We ran r2SCAN+U on orthorhombic Na2Co(HPO3)2 in P2_12_12_1 and found that its calculated least direct gap is 3.80 eV.
We ran r2SCAN meta-GGA on orthorhombic Au3Sb in Pnma and found that its formation energy is 0.05 eV per atom.
When Mn2TiSn in Fm-3m is calculated with r2SCAN meta-GGA, the unscreened plasma energy of free electrons is 3.95 eV, the lowest plasmon is 15.95 eV, the plasmonic quality −ε1/ε2 at 633 nm is 0.10, the sunlight absorbed by an opaque piece is 47 %, the daylight through a 10 nm film is 26 % and the mean interband ε2 from 800 to 2500 nm is 25.
When La2Pd8As in Amm2 is calculated with r2SCAN meta-GGA, the absorption of a small sphere in water (400 to 700 nm) is 17 μm²/μm³ and the absorption of a small sphere in water (700 to 1350 nm) is 4.6 μm²/μm³.
When monoclinic Li3Pb2PaSe6 in C2/m is calculated with r2SCAN+rVV10, the mean Bader charge (Li) is 0.91 e, the mean Bader charge (Pb) is 0.96 e, the mean Bader charge (Pa) is 2.16 e and the mean Bader charge (Se) is -1.13 e.
We ran r2SCAN meta-GGA on tetragonal Ca2Cu4SnGe3 in P-4m2 and found that its volume is 18.1 Å³ per atom.
When Rb2CoO3 in Cmce is calculated with r2SCAN+U, the field gradient Vzz (Co) is -7.89 ×10²¹ V/m², the field gradient's asymmetry (Co) is 0.53, the quadrupole coupling size (Co) is 80.1 MHz and the highest NQR line (Co) is 16.7 MHz.
We ran r2SCAN meta-GGA on hexagonal ScNi2Al3 in P6/mmm and found that its field gradient Vzz (Ni) is 0.80 ×10²¹ V/m², its field gradient's asymmetry (Ni) is 0.30, its quadrupole coupling size (Ni) is 3.12 MHz and its highest NQR line (Ni) is 1.58 MHz.
When monoclinic Bi(NO3)(SeO3) in C2/c is calculated with r2SCAN+rVV10 shifted to the HSE06 gap, the refractive index at long wavelengths is 1.97, the electronic permittivity is 3.89, the refractive index at 589 nm is 2.02, the birefringence at long wavelengths is 0.218, the birefringence at 589 nm is 0.234 and the Abbe number is 29.
When trigonal YAgAu2Al2 in P-3m1 is calculated with r2SCAN meta-GGA, the interband ε2 (3 eV) is 8.6 and the interband ε2 (5 eV) is 8.4.
We ran r2SCAN meta-GGA on cubic Ru2ZnGe in Fm-3m and found that its states at the Fermi level is 0.85 per eV per atom.
When Sc4AgInGa2 in R-3m is calculated with r2SCAN meta-GGA, the plasma frequency is 2.68 eV, the rms Fermi velocity is 2.73 ×10⁵ m/s, the resistivity times mean free path is 21.1 ×10⁻¹⁶ Ω m², the lowest plasma frequency is 2.52 eV, the highest plasma frequency is 2.75 eV and the resistivity times mean free path along best axis is 20.2 ×10⁻¹⁶ Ω m².
We ran r2SCAN+rVV10 on monoclinic Ta2NbTe6 in C2/m and found that its wavelength (dip in reflectance) is 400 nm and its reflectance (dip in reflectance) is 35 %.
We ran r2SCAN meta-GGA on monoclinic Sc2CoGe2 in C2/m and found that its mean Bader basin volume (Sc) is 11.7 Å³, its mean Bader basin volume (Co) is 15.6 Å³ and its mean Bader basin volume (Ge) is 23.0 Å³.
We ran r2SCAN meta-GGA on monoclinic Zr2Ti4Ga3N3 in C2/c and found that its electrons per atom (filled shells, Ga 4p) is 2.4, its band centre from the Fermi level (filled shells, Ga 4p) is -3.31 eV, its electrons per atom (filled shells, N 2p) is 4.1 and its band centre from the Fermi level (filled shells, N 2p) is -5.53 eV.
We ran r2SCAN meta-GGA on Cr2PdAu6 in C2/m and found that its states at the Fermi level per eV per atom of its element (Cr 3d) is 0.41, its states at the Fermi level per eV per atom of its element (Pd 4d) is 0.28 and its states at the Fermi level per eV per atom of its element (Au 5d) is 0.070.
We ran r2SCAN+rVV10 on monoclinic Sr4BiSbBr2 in P2/m and found that its distance to the next valence band is 0.01 eV.
We ran r2SCAN+rVV10 on rhombohedral CsLaIn2Cl6 in R3 and found that its nearest neighbours (La–Cl) is 2.77 Å, its nearest neighbours (In–Cl) is 2.92 Å and its nearest neighbours (Cs–Cl) is 3.33 Å.
When monoclinic caesium sulfamate in P2_1/c is calculated with r2SCAN meta-GGA, the hole mass (along b) is 6.2 m_e and the hole mass (at 2° from c) is 7.2 m_e.
When Rb2BeAsH in P21/m is calculated with r2SCAN+rVV10, the field gradient Vzz (Be) is 1.03 ×10²¹ V/m², the field gradient's asymmetry (Be) is 0.24, the quadrupole coupling size (Be) is 1.32 MHz, the highest NQR line (Be) is 0.664 MHz, the field gradient Vzz (As) is 4.77 ×10²¹ V/m² and the field gradient's asymmetry (As) is 0.80.
When tetragonal BaMgAu in P4/nmm is calculated with r2SCAN meta-GGA, the nearest neighbours (Mg–Au) is 2.81 Å and the nearest neighbours (Ba–Au) is 3.44 Å.
We ran r2SCAN+SOC on orthorhombic BaCuCrTe3 in Cmcm and found that its magnetic anisotropy constant is 0.21 MJ/m³, its magnetic anisotropy energy is 0.21 meV per magnetic atom, its magnetic anisotropy field is 2.4 T, its magnetic hardness parameter is 2.36, its bound on the energy product is 9 kJ/m³ and its spin magnetisation is 0.22 T.
We ran r2SCAN+rVV10 on monoclinic KAgPaSe4 in P2_1/m and found that its states at the Fermi level per eV per atom of its element (Ag 4d) is 0.022, its states at the Fermi level per eV per atom of its element (Pa 6d) is 0.036, its states at the Fermi level per eV per atom of its element (Pa 5f) is 0.47 and its states at the Fermi level per eV per atom of its element (Se 4p) is 0.075.
We ran r2SCAN shifted to the HSE06 gap on monoclinic TmRuF7 in P2_1/m (remark: 4f levels left out) and found that its calculated onset above band gap is 1.51 eV, its onset of direct absorption at 10 per μm is 4.12 eV, its direct absorption at 589 nm is 0.00 per μm and its efficiency of an ideal solar cell 0.5 μm thick by direct absorption is 0.8 %.
When CaIn6Bi2 in C2/m is calculated with r2SCAN+rVV10, the interband ε2 (0.5 eV) is 148, the interband ε2 (0.75 eV) is 87, the interband ε2 (1 eV) is 59, the interband ε2 (1.25 eV) is 47, the interband ε2 (1.5 eV) is 36 and the interband ε2 (2 eV) is 26.
When C4H6HgN8S2 in P21/c is calculated with r2SCAN+rVV10, the mean electron effective mass is 3.50 electron masses.
When Ta5Pt3 in Cmmm is calculated with r2SCAN meta-GGA, the reflectance (450 nm) is 52 %, the reflectance (550 nm) is 60 %, the reflectance (633 nm) is 61 % and the reflectance (650 nm) is 62 %.
We ran r2SCAN meta-GGA on Ac2AuP2O in C2/m and found that its mean Bader charge (Ac) is 2.02 e, its mean Bader charge (Au) is -0.53 e, its mean Bader charge (P) is -1.03 e and its mean Bader charge (O) is -1.45 e.
When monoclinic AlSeCl in C2/m is calculated with r2SCAN+rVV10, the mean Bader charge (Al) is 2.31 e, the mean Bader charge (Se) is -1.48 e and the mean Bader charge (Cl) is -0.83 e.
When orthorhombic ScRh5 in Cmmm is calculated with r2SCAN meta-GGA, the volume is 14.5 Å³ per atom.
We ran r2SCAN meta-GGA on orthorhombic CaLaCo2Ge4 in Amm2 and found that its nearest neighbours (Co–Ge) is 2.27 Å, its nearest neighbours (Ca–Ge) is 3.14 Å and its nearest neighbours (La–Ge) is 3.17 Å.
When orthorhombic Y3Pt2Ga9 in Immm is calculated with r2SCAN meta-GGA, the interband ε2 (3 eV) is 18 and the interband ε2 (5 eV) is 9.0.